{"formula": "aqueous cleavage of the Si-O bond of Si(OH)2-O in the ring Si(OH)2O(Si(OH)2O) (a cluster model of strained SiO2) by HF", "case": "associative pathway, 3 additional explicit waters, etchant concentration 1 mol/L", "xc": "B3LYP-D4/C-PCM", "remark": "this method missed its lab check", "Gibbs energy rise at 25 °C (between the two points that set ωB97M-V's barrier) [kJ/mol]": 19.7}
{"formula": "aluminum nitride (AlN)", "case": "interstitial C atom, charge +3, spin 1/2, about C3v symmetry, nucleus: Al with 4 N at 1.86 to 2.01 Å, 2.45 Å from the atom with the most spin, mean of 3 alike", "xc": "DD-PBE0 on HSE06 geometries", "remark": "this charge is never the stable one; a lower, rearranged state exists", "quadrupole coupling eQVzz/h of ²⁷Al [MHz]": 14.1, "net spin on the atom (in its Voronoi cell) [electrons]": 0.019}